DFT results

- Al (space group Fm-3m, No. 225), atomic H adsorbate on the (111)-oriented surface, stepped (332) slab, no reconstruction, step type: B (close-packed, triangular microfacet), terrace width: 13.1 Å, coverage: 1 H per 8.5 Å of step, site: fcc hollow at step, H–Al bonds: 2 terrace + 1 step foot: DFT-PBEsol (remark: not checked against measurements; on a coarse k-mesh; may be a saddle) relative energy (lowest-energy step site set to zero) 0.17 eV